## gaseous MoCl4(thf)2, name: tetrachlorobis(tetrahydrofuran)molybdenum
PBE0-D3(BJ)//ωB97X-D3(BJ) results
remark: not checked against measurements
IP_vert: 7.42 eV
adiabatic ionisation energy: 7.29 eV
EA_v: 2.26 eV
electron affinity (adiabatic): 2.70 eV
anion vertical detachment energy: 2.96 eV